Calculated properties

ordered Ga$_{0.4}$Al$_{0.6}$As$_{0.6}$Sb$_{0.4}$ in P1, #1, neutral Al-on-Sb antisite (next to 3 Al and 1 Ga), 30-atom supercell, elemental reference states by DFT (PBE) (remark: doubtful: it includes the strain energy of another functional's geometry) => ΔE$_f$ 1.8 eV